[r²SCAN+D3(BJ)-ATM] Ca2SiAl in Cmcm, on the lattice of Ca2GaAl: D(E) averaged from about 0.2 eV below to about 0.2 eV above E_F = 0.508 states/eV per atom
[DFT (PBEsol)] SnOs2MnSc2 in P-3m1: D(E) averaged from about 0.2 eV below to about 0.2 eV above E_F = 0.457 states/eV per atom, DOS spin polarization near E_F = -47.48 %, shear modulus (VRH average) = 76.55 GPa, E_VRH = 198.3 GPa, single-crystal elastic constant C11 = 279.5 GPa, single-crystal elastic constant C12 = 114.0 GPa
[MS2] orthorhombic IrV, +2.4% axial strain along [010] at fixed cross-section: D(E) averaged from about 0.2 eV below to about 0.2 eV above E_F = 0.562 states/eV per atom, average Fermi velocity = 2.890 10⁵ m/s
[SG4] LaY4Cd in P4/mmm: D(E) averaged from about 0.2 eV below to about 0.2 eV above E_F = 1.430 states/eV per atom